Calculated properties

With r2SCAN+rVV10, we obtain for substitutional nickel on the palladium site (Ni_Pd) in Al2CuPd [Fm-3m] (1/8 substitution) a mean density of states in a window of roughly ±0.4 eV centred on E_F of 0.196 states/eV per atom.
Calculations on Mo2Cr3Fe [R-3m] with r²SCAN yield a mean density of states in a window of roughly ±0.4 eV centred on E_F of 1.261 states/eV per atom.
Calculations on Zn substituting for Au in Pd2AuGa2 [P4/mbm] (1 in 6) with r²SCAN (remark: doubtful) yield a mean density of states in a window of roughly ±0.4 eV centred on E_F of 0.252 states/eV per atom.
Calculations on substitutional lead on the molybdenum site (Pb_Mo) in RuMoNb2 [Fm-3m] (1/8 substitution) with rev-vdW-DF2 yield a mean density of states in a window of roughly ±0.4 eV centred on E_F of 0.654 states/eV per atom.
Calculations on AuCo4Ti [F-43m] with r²SCAN (remark: doubtful) yield a mean density of states in a window of roughly ±0.4 eV centred on E_F of 0.990 states/eV per atom, a spin polarisation near the Fermi level of -53.80 % and a largest local magnetic moment (spin contribution) of 1.785 μ_B.
With GGA-PBEsol, we obtain for a neutral nickel vacancy (V_Ni) (site 2 of 3) in Ni5Mn2Ge [Pbam] (32-atom simulation cell) a mean density of states in a window of roughly ±0.4 eV centred on E_F of 0.618 states/eV per atom, a spin polarisation near the Fermi level of -7.92 %, a M_tot per cell of 37.29 μ_B and a largest local magnetic moment (spin contribution) of 3.455 μ_B.
Calculations on substitutional cadmium on the titanium site (Cd_Ti) in MoWTi2Se8 [Imm2] (1/4 substitution) with rVV10 yield a mean density of states in a window of roughly ±0.4 eV centred on E_F of 0.321 states/eV per atom.
With HSE12s, we obtain for a neutral Cu-on-Zr antisite in ZrTiMoCu [F-43m] (32-atom cell) a mean density of states in a window of roughly ±0.4 eV centred on E_F of 0.581 states/eV per atom.
With r²SCAN, we obtain for Cu8WTi7 [Amm2] a mean density of states in a window of roughly ±0.4 eV centred on E_F of 0.590 states/eV per atom.
With r2SCAN+rVV10, we obtain for Re substituting for Ta in theta-TaN [P-6m2] (1 in 18) a mean density of states in a window of roughly ±0.4 eV centred on E_F of 0.138 states/eV per atom.
Calculations on a neutral Ca vacancy (next to 3 Ca, 1 La and 12 Pt) in Ca3LaPt8 [P1] (36-atom cell) with vdW-DF-cx yield a mean density of states in a window of roughly ±0.4 eV centred on E_F of 0.570 states/eV per atom.
With r²SCAN, we obtain for RuCaB [P4/nmm] a mean density of states in a window of roughly ±0.4 eV centred on E_F of 0.549 states/eV per atom.
Calculations on substitutional nickel on the copper site (Ni_Cu) in Cu2Pd5Sb [Fmmm] (1/8 substitution) with GGA-PBEsol yield a mean density of states in a window of roughly ±0.4 eV centred on E_F of 0.669 states/eV per atom, a spin polarisation near the Fermi level of -11.95 %, a M_tot per cell of 0.942 μ_B and a largest local magnetic moment (spin contribution) of 0.635 μ_B.
With HSE06, we obtain for substitutional molybdenum on the titanium site (Mo_Ti) in NiTa2TiSi4 [Pmm2] (1/4 substitution) a mean density of states in a window of roughly ±0.4 eV centred on E_F of 0.392 states/eV per atom.
With r²SCAN, we obtain for Ga3ZnSr [Fmm2] a mean density of states in a window of roughly ±0.4 eV centred on E_F of 0.304 states/eV per atom.
With LDA, we obtain for Hf2Si [I4/mcm] a mean density of states in a window of roughly ±0.4 eV centred on E_F of 0.480 states/eV per atom.
With r²SCAN, we obtain for substitutional platinum on the gold site (Pt_Au) in Au2NiSc3 [P4/mmm] (1/8 substitution) a mean density of states in a window of roughly ±0.4 eV centred on E_F of 0.668 states/eV per atom.
With HSE12, we obtain for a neutral barium vacancy (V_Ba) in Zn2AuBaGe [I4mm] (25-atom simulation cell) a mean density of states in a window of roughly ±0.4 eV centred on E_F of 0.305 states/eV per atom.
With r²SCAN, we obtain for Ti3Ta4HfSi4 [Amm2] a mean density of states in a window of roughly ±0.4 eV centred on E_F of 0.552 states/eV per atom, a G_Hill of 132.4 GPa, an E_Hill of 321.1 GPa, an alloy formation enthalpy from the P4/mbm parent compounds TaTiSi and HfTaSi of 5.463 meV atom⁻¹, an isotropic Poisson ratio (VRH) of 0.212 and a longitudinal sound speed in the polycrystalline material of 6.025 km/s.
With GGA-PBEsol, we obtain for HfV8Mo3 [P3m1] a mean density of states in a window of roughly ±0.4 eV centred on E_F of 0.828 states/eV per atom.
With TASK, we obtain for Pt2Co2Pd4Fe [C2/m] a mean density of states in a window of roughly ±0.4 eV centred on E_F of 0.793 states/eV per atom, a spin polarisation near the Fermi level of -66.14 % and a largest local magnetic moment (spin contribution) of 3.454 μ_B.
With v2-sregTM, we obtain for a neutral gold vacancy (V_Au) (5-fold site) in Zn4Au3RhLa2 [P-4m2] (30-atom simulation cell) a mean density of states in a window of roughly ±0.4 eV centred on E_F of 0.623 states/eV per atom.
Calculations on Ta8Nb2C5 [P-1] with rev-vdW-DF2 yield a mean density of states in a window of roughly ±0.4 eV centred on E_F of 0.318 states/eV per atom.
Calculations on substitutional tin on the iron site (Sn_Fe) in cubic FeBaO3 (1/8 substitution) with HSE03 yield a mean density of states in a window of roughly ±0.4 eV centred on E_F of 0.140 states/eV per atom, a spin polarisation near the Fermi level of 48.43 %, a M_tot per cell of 28 μ_B and a largest local magnetic moment (spin contribution) of 3.904 μ_B.
With r²SCAN, we obtain for Cd substituting for Pd (next to 8 Pd and 4 Sn) in Pd2AgSn [P4/mmm] (1 in 16) a mean density of states in a window of roughly ±0.4 eV centred on E_F of 0.451 states/eV per atom.
Calculations on ZrVNi [Amm2] with HSE06 yield a mean density of states in a window of roughly ±0.4 eV centred on E_F of 0.791 states/eV per atom.
With mBEEF, we obtain for In3Sc10Te3 [P-62m] a mean density of states in a window of roughly ±0.4 eV centred on E_F of 0.777 states/eV per atom.
With r²SCAN, we obtain for Pd3RhTe6 [R3] a mean density of states in a window of roughly ±0.4 eV centred on E_F of 0.523 states/eV per atom.
With r2SCAN+rVV10, we obtain for neutral magnesium on the scandium site (Mg_Sc) (site 1 of 2) in Sc6Mg3O [R-3m] (40-atom simulation cell) a mean density of states in a window of roughly ±0.4 eV centred on E_F of 1.194 states/eV per atom.
With r²SCAN, we obtain for Cu2Sr2SiGe3 [Pm] a mean density of states in a window of roughly ±0.4 eV centred on E_F of 0.309 states/eV per atom.
Calculations on a neutral V-on-W antisite in VW4O12 [I4/mmm] (34-atom cell) with HSE06 yield a mean density of states in a window of roughly ±0.4 eV centred on E_F of 0.127 states/eV per atom, a spin polarisation near the Fermi level of 23.29 %, a M_tot per cell of 7.237 μ_B and a largest local magnetic moment (spin contribution) of 1.860 μ_B.
Calculations on substitutional indium on the tin site (In_Sn) in Ni3Sn-type SnMn3 (1/6 substitution) with HISS (remark: doubtful: the result may owe much to the strain of another method's geometry) yield a mean density of states in a window of roughly ±0.4 eV centred on E_F of 0.429 states/eV per atom, a spin polarisation near the Fermi level of -54.48 %, a M_tot per cell of 73.84 μ_B and a largest local magnetic moment (spin contribution) of 4.202 μ_B.